The reaction O-H* + SiH2(NEt2)2 → O-SiH2(NEt2)* + HNEt2 (first ligand exchange) on hydroxylated m-ZrO2(-111) (2.3 terminal OH, 2.3 bridging OH and 2.3 H2O per nm²) (A = 1.33 nm² per surface cell) was studied in r2SCAN+rVV10 (remark: the saddle covers only part of the step), where its Bader net atomic charge on the reacting Si atom, transition state equals 3.01 e and its Bader net atomic charge on the reacting N atom, transition state equals -1.10 e. The removal of one surface atom as GeCl2(g) on Ge(110) terminated with 1 ML H (one per top Ge atom) and loaded with 2.2 HCl/nm² (surface area of 1.36 nm² per cell) was studied in RPBE//r2SCAN+rVV10 (remark: not checked against measurements; a rebuilt layer, which a real surface needn't reach; an upper bound), where its minimum removal energy over the sites sampled, any ligands coming from the surface equals 1.69 eV.